First-principles data

## In2 Pd3 Zn1 [P4/mmm, #123]
DFT-PBEsol results
ρ$_{0λ}$ within the basal plane: 8.909 10⁻¹⁶ Ω m²
ρλ product along [001]: 12.05 10⁻¹⁶ Ω m²
isotropic Poisson ratio (VRH): 0.386

## Cu4 Pt1 Sr1 [P$\bar{6}$m2, #187]
DFT-PBEsol results
ρ$_{0λ}$ within the basal plane: 20.02 10⁻¹⁶ Ω m²
ρλ product along [001]: 17.57 10⁻¹⁶ Ω m²
isotropic Poisson ratio (VRH): 0.318
longitudinal wave velocity of the polycrystalline aggregate: 4.346 km s⁻¹
transverse acoustic velocity v$_T$ in polycrystalline form: 2.247 km s⁻¹
elastic-constant Debye temperature T$_D$: 298.0 K